First-principles data

formula & symmetry & theory & remark & lowest zone-centre optic mode frequency (negative when imaginary) [cm⁻¹] \\
\hline
hexagonal gadolinium oxide & No. 164 & CHGNet 0.3.0 (machine-learned potential) & - & 90.90 \\
Si & Ia-3 & LDA & doubtful & 147.5 \\